- bare Ru(0001) versus methylated amorphous SiO2 (a model of SiOCH), with 2.8 Si-CH3 and 1.4 OH per nm², initial uptake of tricarbonyl(trimethylenemethane)ruthenium after the inhibitor pentanenitrile (100 Pa; a full layer wherever it stays), precursor pressure of 10 Pa: transition-state theory on rev-vdW-DF2//r2SCAN+rVV10 (no better than guessing on published processes) (remark: this method missed its lab check on sticking probabilities; first steps on ideal surfaces, not a film's selectivity; one patch of a glass that a learned potential made; the slab may have a lower form; this approach missed its lab check on selectivity; uptake on Ru(0001) is rough; uptake on SiOCH may be too low) log10 uptake rate on Ru(0001) minus log10 uptake rate on SiOCH at 150 °C -0.5